DFT results

wurtzite ZnO, S-vacancy pair (SO–VZn), charge 0, Cs symmetry; PBEsol at r2SCAN's lattice; bond length S-O (at the defect) 1.758 Å